First-principles data

When c-boron nitride is calculated with revPBE, the highest Γ-point phonon frequency including LO-TO splitting is 1252 cm-1 and the ν_LO(Γ) is 1252 cm-1. Experiment gives it a zone-centre LO phonon of 1306 cm⁻¹ (cubic, 298 K, Raman scattering).

We ran PBE+U on ZnMn2O4 (zinc manganite) (space group I4_1/amd) and found that its highest Γ-point phonon frequency including LO-TO splitting is 665 cm-1.

We ran B3LYP on rock-salt SrO (space group Fm-3m) and found that its highest Γ-point phonon frequency including LO-TO splitting is 467 cm-1 and its ν_LO(Γ) is 467 cm-1. Experimentally, it has a zone-centre LO phonon of 487 cm⁻¹ (approximate, from high-frequency cut-off, second-order Raman).

We ran r²SCAN+D4 on chalcopyrite CuInS2 (space group I-42d) and found that its highest Γ-point phonon frequency including LO-TO splitting is 344 cm-1.

We ran BLYP on BaFe12O19 (space group P63/mmc) (remark: the same as without the splitting, since it is a metal in BLYP) and found that its highest Γ-point phonon frequency including LO-TO splitting is 565 cm-1.

We ran r2SCAN meta-GGA on RbClO3 (space group R3m) and found that its highest Γ-point phonon frequency including LO-TO splitting is 1021 cm-1.

When cubic cadmium fluoride is calculated with r²SCAN+D3, the highest Γ-point phonon frequency including LO-TO splitting is 392 cm-1 and the ν_LO(Γ) is 392 cm-1. When it is measured, the zone-centre LO phonon is 381 cm⁻¹ (fluorite, far-IR reflectance).

When calcite-type iron borate is calculated with r²SCAN+U, with HSE06's ε∞, the highest Γ-point phonon frequency including LO-TO splitting is 1358 cm-1.

When rock-salt CaSe (space group Fm-3m) is calculated with r²SCAN+rVV10, the highest Γ-point phonon frequency including LO-TO splitting is 268 cm-1 and the ν_LO(Γ) is 268 cm-1. Measurements on it find a zone-centre LO phonon of 220 cm⁻¹.

When orthorhombic tungsten ditelluride is calculated with DFT (PBE) (remark: the same as without the splitting, since it is a metal in PBE), the highest Γ-point phonon frequency including LO-TO splitting is 234 cm-1.

When SiP2O7 (silicon pyrophosphate) (space group Pa-3) is calculated with HSEsol, the highest Γ-point phonon frequency including LO-TO splitting is 1392 cm-1.

When rock salt ytterbium monosulfide (space group Fm-3m) is calculated with HSE06 hybrid DFT, the highest Γ-point phonon frequency including LO-TO splitting is 266 cm-1 and the ν_LO(Γ) is 266 cm-1. Experiment gives it a zone-centre LO phonon of 272 cm⁻¹ (300 K).